Calculated properties

[r2SCAN on r2SCAN+rVV10 geometries] clean MgO(100) surface, surface Mg atom (bonded to 5 O, and to W of the adsorbate; level with the adsorbate-free surface's top heavy atom) beside intact adsorbed W(CO)6, at a coverage of 0.71/nm²: Bader atomic charge q(Mg) in the electronic ground state = 1.67 e, Bader charge on Mg in the core-hole state, including the charge of the hole = 2.24 e